Calculated properties

Task: estimate the DFT-PBEsol result for LaMg4Cu (P-62m).
Answer: average linear CTE at 300 K from full quasi-harmonic PBEsol calculations 18.8 ×10⁻⁶ K⁻¹, proportion of the positive thermal expansion contribution cancelled by negative-Grüneisen phonons at 300 K in PBEsol 0.0 % and adiabatic compression heating coefficient at 300 K calculated with PBEsol 8.9 K/GPa

Task: estimate the phonons alone in r²SCAN, at 300 K result for cubic Rh-Cd-In compound Rh2CdIn (#225).
Answer: electronic mean free path ℓ at T = 300 K calculated with r²SCAN 43.5 nm

Q: What does DFT-PBE give for rhombohedral Cs3Ag3Sb2 (cesium silver antimonide) (#166)?
A: The net magnetization is 0.00 Bohr magnetons per atom.

Q: What does r²SCAN, of the electrons alone, at long wavelengths give for monoclinic LiCuZrS3 (lithium copper zirconium sulfide) (#11)?
A: The birefringence magnitude is 0.595 and the real part of the refractive index is 2.741.